DFT results

Formula & Symmetry & System & Theory & Result \\
\hline
In$_{2}$Ga$_{5}$P$_{3}$Sb$_{4}$ & P1 & Zn atom occupying a Ga lattice site (site 3 of 5), on 1 of 15 sublattice sites & PET-OMat-S (machine-learned potential) & substitutional energy 0.32 eV \\
SrPb$_{2}$F$_{6}$ & Immm & - & GGA-PBEsol & calculated largest gap near E$_{F}$ 4.428 eV; calculated E$_{gap}$ (HOMO-LUMO) 4.428 eV \\